Computed values

crystal  symmetry  system  theory  remark  result
gaseous MoCl4(NCMe)  -  name: (acetonitrile)tetrachloromolybdenum  binary-encounter-Bethe (BEB) theory on G0W0 levels//ωB97X-D3(BJ)  not checked against measurements  peak total electron-impact ionisation cross-section 26.1 Å²; peak position of the electron-impact ionization cross section 70 eV
zinc-blende indium monoantimonide  F-43m, No. 216  point defect Sr_In  HSE  this method missed its lab check  most positive thermodynamically stable charge state 0.00 e; q_min (lowest stable charge state) -1 e
ordered Ga₀.₈₇₅Al₀.₁₂₅As  F-43m, No. 216  point defect Co_Ga, ordered compound, not a random alloy, Wyckoff site 4a, 4 × As at d_avg = 2.46 Å, Δμi = 0 for every element i (relative to the pure element)  rev-vdW-DF2 with HSE06 band edges  not checked against measurements  energy of defect formation with the Fermi level at the gap centre 1.53 eV; preferred defect charge q with the electron chemical potential at mid-gap -1 e
aqueous conversion of [Ru(C2O4)3]³⁻ (octahedral, doublet, ligand bound by 6 carboxyl O) to [Ru(C2O4)3(H2O)]³⁻ (octahedral, doublet, ligand bound by 5 carboxyl O)  -  balanced by liquid water; ligand, in any protonation state: oxalate  PBE0-D3(BJ)/SMD//B3LYP-D4 with no outer waters  not checked against measurements  change in standard Gibbs free energy at 25 °C 33.7 kJ/mol